Simulation summary

Compound & Symmetry & System & Method & HSE06 electron effective mass along the lightest direction [m_0] & Maximum eigenvalue of the electron effective mass tensor at the HSE06 level [m_0] & HSE06 electron DOS mass [m_0] & Assured DOS mass m$_{d}$* for electrons from HSE06 [m_0] & HSE06 Fermi surface complexity factor for electrons & Assured electron complexity factor (HSE06) \\
\hline
monoclinic ZrSe$_{2}$S & P2$_{1}$/m & carriers: electrons & a calculation of masses (PBEsol's bands fitted to HSE06's, with spin-orbit coupling) & 0.10 & 2.67 & 0.70 & 0.67 & 4.1 & 3.9 \\
cubic RhSbSe & P2$_{1}$3 & carriers: electrons & a calculation of masses (PBEsol's bands fitted to HSE06's, with spin-orbit coupling) & 1.62 & 1.62 & 2.96 & 2.96 & 2.5 & 2.4 \\
rhombohedral rubidium germanium tribromide & R3m & carriers: electrons & a calculation of masses (PBEsol's bands fitted to HSE06's, with spin-orbit coupling) & 0.20 & 0.30 & 0.22 & 0.22 & 0.8 & 0.8 \\
hexagonal MoZnN$_{2}$ & P6$_{3}$mc & carriers: both & HSE06 & 0.33 & 0.93 & 1.58 & 1.58 & 4.5 & 4.5 \\